Computed values

DFT (r2SCAN) predicts that O-vacancy defect near the interface of an amorphous HfO$_2$ film on amorphous InGaZn$_4$O$_7$ (z = 5.5 Å into a-HfO$_2$ (z = 0 at interface 2), bonding neighbors: 4 Hf) (remark: one site in one model; shallow levels aren't counted; a nearby site is lower; a lower state of another sort isn't counted; a lower structure may be missing) has a stable charge across the gap of amorphous InGaZn4O7 of 2 e. HISS gives substitutional aluminum (Al_Zn) with additional hydrogen near the a-Al$_2$O$_3$/a-InGaZn$_4$O$_7$ heterointerface (distance from interface 1 into the amorphous InGaZn$_4$O$_7$: 6.7 Å) (remark: one site in one model; shallow levels aren't counted) a stable charge across the gap of amorphous InGaZn4O7 of 2 e.